Within r2SCAN meta-GGA, orthorhombic Rh2Ir2YCa in Imm2 is found to have a mean distance from Rh to its 6 nearest neighbours of 2.664 Å.